Q: What does HSE06+D3(BJ)//r2SCAN+rVV10 give for a 2-atom Au cluster on bare rutile TiO2(110) (unreacted with the surface) (remark: the same calculation in r2SCAN+rVV10 missed its lab check; depends on the slab's thickness)?
A: The energy of the heaped or upright form less the flat-lying form is 0.73 eV.

Task: estimate the optB88-vdW//rev-vdW-DF2 result for the splitting of surface-bound Al(CH3)2Cl into surface-bound Al(CH3)2 and Cl on the Al/Ir-terminated (110) face of IrAl already carrying 9.8 adsorbed fluorine atoms per square nanometer (1.02 nm² cell) (remark: the same calculation in rev-vdW-DF2 missed its lab check on clean surfaces' barriers; the layer has a lower arrangement that the search missed; the saddle has no imaginary mode on a rigid slab; the surface itself rearranges; the layer rearranges into a higher form than its reference, and a lower one may exist; the search may have missed a lower arrangement of the layer; may include a further rebuilding of the surface; it binds differently on the clean surface; the clean surface's value is doubtful).
Answer: energy of the transition state less that on the clean surface, both relative to the gas -1.08 eV

Q: What does PBEsol ΔSCF on r2SCAN+rVV10 geometries give for an O atom (in C5H7NiO2; bonded to C and Ni; one of 2 alike) of the adsorbed product of the step Si-H* + Ni(acac)2 → Si-Ni(acac)* + Hacac on 2×1-reconstructed Si(100) slab with both atoms of every dimer singly H-terminated (coverage 0.85 per nm²) (remark: its lab check passed, but had no case like this; the product may have lower forms)?
A: The core-level O 1s binding energy (from the vacuum level of the adsorbate-free surface, calibrated to one measured line) is 535.87 eV.

Q: What does DFT (r2SCAN) give for an O vacancy near the amorphous SiO2/β-Ga2O3(-201) interface (5.1 Å into the amorphous SiO2 from interface 1, total charge +1, reaction: Si-H-Si → Si-Si + H on a nearby anion) (remark: one path at one site in one model; the products have a lower arrangement; only H's modes are counted; not checked against measurements)?
A: The zero-point correction to the forward barrier (with hydrogen) is -0.081 eV, the zero-point correction to the forward barrier (with deuterium) is -0.058 eV, the zero-point correction to the reverse barrier (with hydrogen) is -0.168 eV, the zero-point correction to the reverse barrier (with deuterium) is -0.119 eV, the zero-point correction to the reaction energy (with hydrogen) is 0.087 eV and the zero-point correction to the reaction energy (with deuterium) is 0.061 eV.

Task: estimate the DFT-LDA result for 8-formula-unit perovskite BaTiO3 supercell with 1 La_Ba and 1 K_Ba (lowest arrangement found, stress-free, space group Cm, pseudocubic axes a ≤ b ≤ c) (remark: the same calculation in PBEsol on the r2SCAN+rVV10 structure missed its lab check).
Answer: optical permittivity along a 6.42, optical permittivity along b 6.42 and optical permittivity along c 6.35

Q: What does HSE06 on r2SCAN geometries give for an O atom (bonded to 2 In, 1 Ga and 1 Zn; 2.90 Å from the defect) at an O vacancy holding one H (charge -1; as H on metal; the missing O was bonded to 3 In and 1 Ga; nearest metals Ga at 2.0 Å, In at 2.3 Å, In at 2.3 Å, In at 2.4 Å and Ga at 2.8 Å) in amorphous 2:3:1 indium-gallium-zinc oxide (remark: such values missed their lab check; a learned potential made the glass; it may ionize in a larger cell; metals trap two of the electrons, and in HSE06 such forms are almost never as stable as charge +1; includes a lasting rearrangement of the glass)?
A: The quadrupole coupling C_Q of ¹⁷O is 3.59 MHz.

Q: What does ωB97X-D3(BJ) give for the reactant complex of the gas-phase protolysis Ir(acac)(CO)2 + CH3CH(CH3)OH → Ir(CH3CH(CH3)O)(CO)2 + Hacac (singlet; Hacac: acetylacetone (enol), acac: acetylacetonate)?
A: The H-O distance (bond that the reaction forms) is 2.11 Å and the H-O Mayer bond order (bond that the reaction forms) is 0.00.

Q: What does r2SCAN+rVV10 give for the etch step (*Ge)GeF3 + *Ge-F → *Ge + *Ge + GeF4(g) (GeF4 leaving, with a neighbour's F; once the site has reacted with 2 F2) on F/Ge(110) at a coverage of one F on every top-layer Ge atom (1.36 nm² cell) (remark: may include the relief of strain in an etched pit; other bonds change too)?
A: The zero-point correction to the reaction energy (to the separated products) is -0.06 eV.